First-principles data

With r²SCAN, we obtain for Zr2V3Si4 (space group Pnma) (without spin polarization) a volume of 14.9 Å³ per atom.